Calculated properties

Task: estimate the DFT-r2SCAN result for a neutral v(O) center in Ca2Ge7O16 in P-4b2, tetragonal (O-rich chemical potentials).
Answer: E_form 3.9 eV

Task: estimate the DFT-r2SCAN result for a neutral v(N) center in Zr7NbN8 in Fm-3m, cubic (N-rich chemical potentials).
Answer: E_form 3.2 eV

Q: What does DFT-r2SCAN give for a neutral v(Pd) center in SrPdCu in Imma, orthorhombic (Pd-rich chemical potentials)?
A: The E_form is 2.1 eV.

Q: What does r2SCAN+rVV10 give for a neutral v(Br) center in La6SbBr8 in R-3, rhombohedral (Br-rich chemical potentials)?
A: The E_form is 3.8 eV.